Computed values

r2SCAN meta-GGA predicts that a Be_Ga-V_As pair in zinc-blende gallium(III) arsenide in #216 (charge 0, Cs symmetry, atom: the defect's Be, with 3 As as neighbours) has a highest local vibrational mode (LVM) frequency with only this atom allowed to move of 541 cm-1, an Einstein wavenumber along the intermediate principal axis (all other atoms fixed) of 540 cm-1 and an Einstein wavenumber along the softest principal axis (all other atoms fixed) of 291 cm-1.
r2SCAN meta-GGA predicts that a Hf_Y-Si_Y pair in cubic yttria (charge 0, C1 symmetry, atom: the defect's Si, with 3 O and 3 Y as neighbours) has a highest local vibrational mode (LVM) frequency with only this atom allowed to move of 546 cm-1, an Einstein wavenumber along the intermediate principal axis (all other atoms fixed) of 521 cm-1 and an Einstein wavenumber along the softest principal axis (all other atoms fixed) of 458 cm-1.
r2SCAN meta-GGA gives Sc on Ga's site next to interstitial Be in wurtzite GaN in P63mc (charge +2, Cs symmetry, atom: the defect's Be, with 3 N and 5 Ga as neighbours) a highest local vibrational mode (LVM) frequency with only this atom allowed to move of 803 cm-1, an Einstein wavenumber along the intermediate principal axis (all other atoms fixed) of 721 cm-1 and an Einstein wavenumber along the softest principal axis (all other atoms fixed) of 507 cm-1.
RPBE at r2SCAN's lattice predicts that a B_C-V_C pair in β-silicon carbide (3C polytype, charge +1, Cs symmetry, atom: the defect's B, with 4 Si as neighbours) has a highest local vibrational mode (LVM) frequency with only this atom allowed to move of 833 cm-1.
RPBE at r2SCAN's lattice predicts that N on O's site next to Sr on Hf's site in HfO2 in Pca21 (charge -1, at a 3-fold site of O, C1 symmetry, atom: the defect's N, with 1 O, 3 Hf and 1 Sr as neighbours) has a highest local vibrational mode (LVM) frequency with only this atom allowed to move of 697 cm-1.
r2SCAN meta-GGA gives a B_Al-C_N pair in wurtzite aluminum nitride (charge -1, Cs symmetry, atom: the defect's C, with 1 B and 3 Al as neighbours) a highest local vibrational mode (LVM) frequency with only this atom allowed to move of 769 cm-1, an Einstein wavenumber along the intermediate principal axis (all other atoms fixed) of 714 cm-1 and an Einstein wavenumber along the softest principal axis (all other atoms fixed) of 689 cm-1.
PBEsol at r2SCAN's lattice predicts that a Ca_La-Si_Al pair in rhombohedral LAO in #167 (charge 0, C1 symmetry, atom: the defect's Si, with 6 O as neighbours) has a highest local vibrational mode (LVM) frequency with only this atom allowed to move of 481 cm-1.
r2SCAN meta-GGA gives a N_O-Ti_Ga pair in β-gallium(III) oxide (charge 0, at a 3-fold site of O and a 6-fold site of Ga, Cs symmetry, atom: the defect's N, with 1 Ti and 2 Ga as neighbours) a highest local vibrational mode (LVM) frequency with only this atom allowed to move of 850 cm-1, an Einstein wavenumber along the intermediate principal axis (all other atoms fixed) of 719 cm-1 and an Einstein wavenumber along the softest principal axis (all other atoms fixed) of 349 cm-1.
r2SCAN meta-GGA gives O on As's site next to interstitial H in zinc-blende AlAs in F-43m (charge +2, Cs symmetry, atom: the defect's O, with 1 H and 2 Al as neighbours) a highest local vibrational mode (LVM) frequency with only this atom allowed to move of 888 cm-1, an Einstein wavenumber along the intermediate principal axis (all other atoms fixed) of 469 cm-1 and an Einstein wavenumber along the softest principal axis (all other atoms fixed) of 300 cm-1.
PBEsol at r2SCAN's lattice predicts that a Ga_Al-Si_Al pair in α-aluminum oxide (charge +1, C1 symmetry, atom: the defect's Si, with 6 O as neighbours) has a highest local vibrational mode (LVM) frequency with only this atom allowed to move of 532 cm-1.
r2SCAN meta-GGA predicts that a Be_Ga-V_As pair in CuAu-I ordered InGaAs2 (In and Ga in alternate (001) planes (the real alloy is mostly random), charge 0, Cs symmetry, atom: the defect's Be, with 3 As as neighbours) has a highest local vibrational mode (LVM) frequency with only this atom allowed to move of 517 cm-1, an Einstein wavenumber along the intermediate principal axis (all other atoms fixed) of 503 cm-1 and an Einstein wavenumber along the softest principal axis (all other atoms fixed) of 287 cm-1.
r2SCAN meta-GGA gives a S_C-S_C pair in cubic diamond (carbon) (charge -2, Cs symmetry, atom: the defect's S, with 7 C and 1 S as neighbours) a highest local vibrational mode (LVM) frequency with only this atom allowed to move of 774 cm-1, an Einstein wavenumber along the intermediate principal axis (all other atoms fixed) of 618 cm-1, an Einstein wavenumber along the softest principal axis (all other atoms fixed) of 594 cm-1 and a highest single-atom vibrational wavenumber in a 96-site cell with one k-point and all other atoms frozen of 784 cm-1.
PBEsol at r2SCAN's lattice predicts that S on Si's site next to interstitial Ni in diamond cubic Si in Fd-3m (charge +2, C1 symmetry, atom: the defect's S, with 1 Ni and 4 Si as neighbours) has a highest single-atom vibrational wavenumber in a 64-site cell with one k-point and all other atoms frozen of 321 cm-1.
r2SCAN meta-GGA predicts that C on B's site next to Si on B's site in h-BN in P63/mmc (at the measured lattice, charge +1, C1 symmetry, atom: the defect's C, with 3 N as neighbours) has a highest local vibrational mode (LVM) frequency with only this atom allowed to move of 1251 cm-1, an Einstein wavenumber along the intermediate principal axis (all other atoms fixed) of 1185 cm-1 and an Einstein wavenumber along the softest principal axis (all other atoms fixed) of 669 cm-1.
r2SCAN meta-GGA predicts that a Mg_Sc-N_O pair in cubic scandia in #206 (charge +3, C1 symmetry, atom: the defect's N, with 2 O and 3 Sc as neighbours) has a highest local vibrational mode (LVM) frequency with only this atom allowed to move of 914 cm-1, an Einstein wavenumber along the intermediate principal axis (all other atoms fixed) of 720 cm-1 and an Einstein wavenumber along the softest principal axis (all other atoms fixed) of 240 cm-1.
r2SCAN meta-GGA gives an Al_Zn-Na_Zn pair in zincite (zinc(II) oxide) (charge 0, C1 symmetry, atom: the defect's Al, with 4 O as neighbours) a highest local vibrational mode (LVM) frequency with only this atom allowed to move of 541 cm-1, an Einstein wavenumber along the intermediate principal axis (all other atoms fixed) of 498 cm-1 and an Einstein wavenumber along the softest principal axis (all other atoms fixed) of 487 cm-1.
r2SCAN meta-GGA predicts that C on S's site next to C on S's site in 2H-MoS2 in P63/mmc (2H polytype, at the measured lattice, charge -2, D3h symmetry, atom: one of the defect's two C, with 1 C and 3 Mo as neighbours) has a highest local vibrational mode (LVM) frequency with only this atom allowed to move of 677 cm-1, an Einstein wavenumber along the intermediate principal axis (all other atoms fixed) of 675 cm-1 and an Einstein wavenumber along the softest principal axis (all other atoms fixed) of 573 cm-1.
r2SCAN meta-GGA predicts that a Si_Zr-Si_Zr pair in monoclinic zirconium dioxide in #14 (charge +1, C1 symmetry, atom: the defect's Si with the shorter distance to its nearest O, with 4 O as neighbours) has a highest local vibrational mode (LVM) frequency with only this atom allowed to move of 677 cm-1, an Einstein wavenumber along the intermediate principal axis (all other atoms fixed) of 629 cm-1 and an Einstein wavenumber along the softest principal axis (all other atoms fixed) of 537 cm-1.
r2SCAN meta-GGA predicts that a B_Mg-Ga_Mg pair in rock-salt magnesia (charge 0, Cs symmetry, atom: the defect's B, with 2 O and 1 Ga as neighbours) has a highest local vibrational mode (LVM) frequency with only this atom allowed to move of 1041 cm-1, an Einstein wavenumber along the intermediate principal axis (all other atoms fixed) of 891 cm-1 and an Einstein wavenumber along the softest principal axis (all other atoms fixed) of 549 cm-1.
RPBE at r2SCAN's lattice predicts that a Ga_Si-S_O pair in α-quartz silicon dioxide (charge +1, C1 symmetry, atom: the defect's S, with 1 O, 1 Si and 1 Ga as neighbours) has a highest local vibrational mode (LVM) frequency with only this atom allowed to move of 457 cm-1.